DFT results

* wurtzite GaN (P63mc), interstitial Au, charge +1, atom: Au with 2 N at 1.97 to 2.04 Å and 4 Ga at 2.26 to 2.73 Å, part of the defect: PBEsol ΔSCF on r2SCAN geometries (remark: such values missed their lab check, which had only other elements; the frozen core may make Au's shifts too large) Au 4f core-level binding energy shift relative to substitutional Au on the Ga site in charge state -2 3.63 eV